DFT results

Sr5SSe4 (I4/mmm, tetragonal) by PBEsol -> minimum optical phonon frequency ω_min at the Γ point (imaginary modes negative) 42.60 cm⁻¹
CoIr3 (I4/mmm, tetragonal) by r2SCAN -> electronic DOS in a window of about ±0.2 eV centered on the Fermi energy 0.746 states/eV per atom, Fermi velocity averaged over the Fermi surface 4.828 10⁵ m/s, spin polarisation of the electronic states near the Fermi level -16.43 %, largest atomic spin magnetic moment 2.065 μB
InCu3O6 (C2/m, monoclinic), Hg_{Cu} (4-fold site), substitution level 1/9 by BLYP -> electronic DOS in a window of about ±0.4 eV centered on the Fermi energy 0.643 states/eV per atom
GaTlK2F6 (R-3, rhombohedral) by HSE06 -> calculated largest spacing between adjacent energy levels near the Fermi level 6.016 eV, calculated energy gap between occupied and unoccupied states 6.016 eV
Ga2In2P3As (Cm, monoclinic), Cd_{In} (next to 4 P), substitution level 1/8 by r2SCAN -> calculated largest spacing between adjacent energy levels near the Fermi level 0.800 eV, calculated energy gap between occupied and unoccupied states 0.000 eV
TiHfGe2O8 (Imm2, orthorhombic) by PBEsol -> bulk modulus B 228 GPa
Fe2PtNi (R-3m) by PBEsol+DMFT -> largest persistent d-electron local moment in the paramagnet 2.339 μB, max. instantaneous d moment 2.649 μB
Hg5Zn2Se7 (P1), As substituting for Se (site 2 of 4), 1 in 14 by mBEEF -> calculated energy gap between occupied and unoccupied states 0.000 eV
Hf3C2N (P-3m1, trigonal), V_{N}^0, 54-site supercell by r2SCAN -> electronic DOS in a window of about ±0.4 eV centered on the Fermi energy 0.153 states/eV per atom
Sc2Ba2Sb2P (I4/mmm, tetragonal), (100) surface plane, 7.4 Å thick layer by HSE06 -> work function Φ 2.92 eV
NbTeSeI2 (C2/m, monoclinic) by HSE06+D3 -> atomic volume 32.0 Å^3/atom
Mg4Zn3CdS8 (P1) by r2SCAN -> ΔE_f -1.28 eV atom⁻¹
GaMnLa3S7 (P63, hexagonal), As_{S} (site 1 of 3), substitution level 1/14 by BEEF-vdW (remark: not the ground state) -> net spin magnetic moment per cell 9 μB, largest atomic spin magnetic moment 4.084 μB
RhIr3Ca2 (R-3m, rhombohedral) by PET-MAD-S 1.6 (machine-learned potential) -> second-order elastic constant C44 60.02 GPa, largest normal-mode wavenumber at the simulation cell's Brillouin-zone center 239.1 cm⁻¹, ν_VRH 0.323, longitudinal wave velocity of the polycrystalline aggregate 4.508 km/s, v_t (polycrystal) 2.307 km/s, Debye temperature derived from elastic moduli 295.2 K
NiHf2Si2 (P4/mbm, tetragonal) by HSE06 (remark: doubtful: it includes the strain energy of another functional's geometry) -> ΔE_f -0.81 eV atom⁻¹
Ni3AgAl4 (R3m) by EAM (force field) -> minimum optical phonon frequency ω_min at the Γ point (imaginary modes negative) 43.77 cm⁻¹
FeTa4P (P4/mcc, tetragonal), Zn_{Fe}, substitution level 1/4 by HSE06 -> electronic DOS in a window of about ±0.4 eV centered on the Fermi energy 0.539 states/eV per atom
CrMoAs2 (Pmc21) by LDA -> electronic DOS in a window of about ±0.2 eV centered on the Fermi energy 0.847 states/eV per atom
PdCo5 (P-3m1, trigonal) by PET-OMat-S (machine-learned potential) -> atomic volume 11.8 Å^3/atom
rocksalt CaO, Sc_{Ca}, 12.5% Sc doping by TASK (remark: doubtful) -> net spin magnetic moment per cell 0.472 μB, largest atomic spin magnetic moment 0.242 μB
L10 AlMn by PBEsol+DMFT -> largest persistent d-electron local moment in the paramagnet 2.499 μB, max. instantaneous d moment 2.920 μB
Ta5As2P3 (P-6m2, hexagonal), Si_{As}, substitution level 1/6 by r²SCAN+SOC (remark: doubtful: it includes the strain energy of another functional's geometry) -> substitution energy 1.14 eV
Sr2Au (Pnnm), (001) surface, 6.7 Å film by MS-PBEl -> electronic DOS in a window of about ±0.2 eV centered on the Fermi energy 0.782 states/eV per atom
CuAuLu2 (Pmc21, orthorhombic) by rMS-RPBEl (remark: doubtful: it includes the strain energy of another functional's geometry) -> ΔE_f -0.60 eV atom⁻¹
Pt6Sr2BP (R-3m, rhombohedral) by AM05 -> electronic DOS in a window of about ±0.4 eV centered on the Fermi energy 0.366 states/eV per atom
Ta2N (P-31m), Y substituting for Ta, 1 in 18 by r2SCAN -> electronic DOS in a window of about ±0.4 eV centered on the Fermi energy 0.285 states/eV per atom
Ti3RhCo8 (P2/m) by mBEEF (remark: doubtful) -> electronic DOS in a window of about ±0.4 eV centered on the Fermi energy 0.580 states/eV per atom, spin polarisation of the electronic states near the Fermi level -82.42 %, largest atomic spin magnetic moment 1.557 μB
InCdTlBr6, thin film exposing the (11-20) face, thickness t ≈ 10 Å by PBEsol -> calculated bandgap energy 2.74 eV
Y2PdGe (Amm2), (010) surface, 11.6 Å film by HSE06 (remark: doubtful: it includes the strain energy of another functional's geometry) -> E_surf 1.41 J/m2
Ga2PAs (R-3m), (0001) surface, 13.0 Å film by LDA -> calculated bandgap energy 0.00 eV; vs experimental value: bulk GaP0.5As0.5 (alloy, F-43m): band gap 2.05 eV
RuO2 (P42/mnm), Ge substituting for Ru, 1 in 8 by vdW-DF2 (remark: doubtful: it includes the strain energy of another functional's geometry) -> substitution energy -0.34 eV
SnZnTi2 (P4/mmm, tetragonal), V_{Sn}^0, 32-site supercell by HSE06 -> electronic DOS in a window of about ±0.4 eV centered on the Fermi energy 0.600 states/eV per atom